tetragonal SrLaCrO$_4$ (I4mm) was studied in r²SCAN+U, where its rms displacement along one axis at 0 K (Sr) equals 0.038 Å, its rms displacement along one axis at 0 K (La) equals 0.033 Å, its rms displacement along one axis at 0 K (Cr) equals 0.034 Å and its rms displacement along one axis at 0 K (O) equals 0.059 Å.
Within r2SCAN, Cu3CdTi4O12 (Im-3) is found to have a rms displacement along one axis at 0 K (Cu) of 0.039 Å, a rms displacement along one axis at 0 K (Cd) of 0.045 Å, a rms displacement along one axis at 0 K (Ti) of 0.042 Å and a rms displacement along one axis at 0 K (O) of 0.055 Å.